Computed values

Formula, System, Method, Remark, Stable charge across the gap of 4H-SiC [e]
C_Si defect near the polar-face SiO2/4H-SiC interface, "3.2 Å into the 4H-SiC from interface 1, the Si face, (0001), of 4H-SiC against SiO2", HISS, one site in one model; shallow levels aren't counted, 0.00